Ni2B(101) contact to AgGaS2(110)
functional: r2SCAN+rVV10 with HSE06 band edges
remark: this method failed a lab check: a barrier's change between two metals on one substrate
barrier height Φ_Bn: 0.833 eV
barrier height Φ_Bp: 1.44 eV

CoAl2O4(100) deposited on MgO(100)
functional: r2SCAN+rVV10 with HSE06 band edges
valence-band offset (CoAl2O4 minus MgO): -0.155 eV
conduction-band offset (CoAl2O4 minus MgO): -1.76 eV

Zn0.75Cd0.25S0.8125Te0.1875/Zn0.0625Cd0.375Mg0.5625S0.4375Se0.5625 interface on a (001) GaAs substrate
functional: HSE06 with spin–orbit coupling
conduction-band offset (Zn0.0625Cd0.375Mg0.5625S0.4375Se0.5625 minus Zn0.75Cd0.25S0.8125Te0.1875): 0.0200 eV
valence-band offset (Zn0.75Cd0.25S0.8125Te0.1875 minus Zn0.0625Cd0.375Mg0.5625S0.4375Se0.5625): 0.494 eV
calculated band gap E_g of Zn0.75Cd0.25S0.8125Te0.1875: 2.12 eV
calculated band gap E_g of Zn0.0625Cd0.375Mg0.5625S0.4375Se0.5625: 2.63 eV

InPSb (Sb content 93.75%)/Zn0.0625Cd0.5625Mg0.375Te interface on a (110) MgTe substrate
functional: HSE06 with spin–orbit coupling
valence-band offset (InP0.0625Sb0.9375 minus Zn0.0625Cd0.5625Mg0.375Te): 0.963 eV
calculated band gap E_g of InP0.0625Sb0.9375: 0.0630 eV
calculated band gap E_g of Zn0.0625Cd0.5625Mg0.375Te: 1.87 eV

B19 WIr (Pmma)
functional: r2SCAN
bulk modulus B: 359 GPa

AlGaSb (Al content 37.5%)/GaSb interface on a (001) GaSb substrate
functional: HSE06 with spin–orbit coupling
conduction-band offset (GaSb minus Al0.375Ga0.625Sb): -0.305 eV
valence-band offset (Al0.375Ga0.625Sb minus GaSb): -0.164 eV
calculated band gap E_g of Al0.375Ga0.625Sb: 1.06 eV
calculated band gap E_g of GaSb: 0.589 eV

Sr3MgO (Pm-3m)
functional: r2SCAN
remark: the crystal is unstable
energy released on reaction with solid magnesium: 0.28 eV per Mg atom

ML ZrNCl in contact with Zn(10-10)
functional: r2SCAN+rVV10
vacuum level (VL) shift due to the added sheet: 0.419 eV

1L-WSi2N4/1L-PtSeTe
functional: r2SCAN+rVV10
binding energy E_b: 16.6 meV/Å²
interlayer spacing: 3.56 Å
interface dipole barrier: -0.198 eV

NdScO3(001)/CuInS2(110) interface, fit 2
functional: r2SCAN+rVV10
work of separation: 1.12 J/m2
shortest nearest-neighbour distance across the interface: 2.13 Å
potential step due to the interface dipole: -0.493 eV

1L-ScOBr/1L-BiTeI
functional: r2SCAN+rVV10
binding energy E_b: 9.21 meV/Å²
interlayer spacing: 3.62 Å
interface dipole barrier: -0.0336 eV

LuNiSb(110)/cubic HfO2(110) interface
functional: r2SCAN+rVV10
work of separation: 2.08 J/m2
shortest nearest-neighbour distance across the interface: 2.07 Å
potential step due to the interface dipole: 1.75 eV

AlNbO4(110)/PbS(110) interface, fit 4
functional: r2SCAN+rVV10
work of separation: 0.874 J/m2
shortest nearest-neighbour distance across the interface: 2.34 Å
potential step due to the interface dipole: 0.895 eV

TiSi2(010) (Cmcm)/Zr(10-10) interface
functional: r2SCAN+rVV10
work of separation: 4.42 J/m2
shortest nearest-neighbour distance across the interface: 2.67 Å
contact potential: 1.45 eV

KSmS2(10-14) deposited on Si(100)
functional: r2SCAN+rVV10 with HSE06 band edges
remark: 4f levels left out
valence-band offset (KSmS2 minus Si): -1.53 eV
conduction-band offset (KSmS2 minus Si): 0.442 eV

Zr3C2Sb (P63/mmc)
functional: r2SCAN
magnetic moment per atom: 0.00 μ_B/atom

ZrVGe (I4/mmm)
functional: r2SCAN
bulk modulus B: 132 GPa

Pt(100)/La2Pd2O5(100) interface, fit 2
functional: r2SCAN+rVV10
shortest nearest-neighbour distance across the interface: 2.02 Å
potential step due to the interface dipole: 1.94 eV

Mg4TiN4 (P-1), (10-1) facet
functional: r2SCAN
semilocal ionization energy: 4.33 eV
semilocal electron affinity χ = E_vac − E_C: 2.11 eV

P-3m1 HfS2(0001) on F-43m SiC(111)B
functional: r2SCAN+rVV10
work of separation: 0.769 J/m2
shortest nearest-neighbour distance across the interface: 2.21 Å
potential step due to the interface dipole: 0.214 eV

Rh on CdZnTe2(001)
functional: r2SCAN with HSE06 band edges
remark: this method failed a lab check: a barrier's change between two contacts on one III–V crystal; this method failed a lab check: a barrier's change between two nitrides or other such compounds on Si or Ge
barrier height Φ_Bn: 0.888 eV
barrier height Φ_Bp: 0.588 eV

Au(110)/CuInSe2(110) interface
functional: r2SCAN+rVV10
shortest nearest-neighbour distance across the interface: 2.50 Å
potential step due to the interface dipole: 0.128 eV

InAs(110)/cubic BN(110) interface
functional: r2SCAN+rVV10
work of separation: 0.501 J/m2
shortest nearest-neighbour distance across the interface: 2.24 Å
potential step due to the interface dipole: -0.823 eV

fluorite-type cobalt disilicide
functional: r2SCAN
W_adh with Al(111) (DFT, r²SCAN): 1.88 J/m2
γ_int with Al(111) (r2SCAN): 0.74 J/m2
r2SCAN wetting ratio with Al(111): 1.00

I4/mmm SrGa4(103) on P4/nbm BaAl2Te4(100)
functional: r2SCAN+rVV10
shortest nearest-neighbour distance across the interface: 3.01 Å
potential step due to the interface dipole: 0.0284 eV

Cu2ZnGeSe4(001)/AlInN2(100) [wurtzite (11-20)] interface
functional: r2SCAN+rVV10
work of separation: 1.28 J/m2
shortest nearest-neighbour distance across the interface: 1.92 Å
potential step due to the interface dipole: -0.0561 eV

Pt3Si(10-1)/Au(111) interface
functional: r2SCAN+rVV10
work of separation: 2.37 J/m2
shortest nearest-neighbour distance across the interface: 2.38 Å
contact potential: -0.0664 eV

1L-PbI2/1L-PtSSe
functional: HSE06 with r2SCAN's spin-orbit shift
calculated band gap E_g of PtSSe: 2.11 eV
calculated band gap E_g of PbI2: 2.54 eV

amorphous HfO2/TcTi interface
functional: r2SCAN
remark: a learned potential made the glass; this method failed a lab check: effective work function on HfO₂
gate electrode EWF: 3.85 eV

ScPtSb(100) deposited on NaI(100)
functional: r2SCAN+rVV10 with HSE06 band edges
valence-band offset (ScPtSb minus NaI): 3.59 eV
conduction-band offset (ScPtSb minus NaI): -0.104 eV

BaMgF4(010) deposited on LaScO3(001)
functional: r2SCAN+rVV10 with HSE06 band edges
valence-band offset (BaMgF4 minus LaScO3): -3.57 eV
conduction-band offset (BaMgF4 minus LaScO3): 0.0586 eV

MoB2(10-14)/Cu(100) interface, fit 3
functional: r2SCAN+rVV10
work of separation: 3.15 J/m2
shortest nearest-neighbour distance across the interface: 2.03 Å
contact potential: 0.141 eV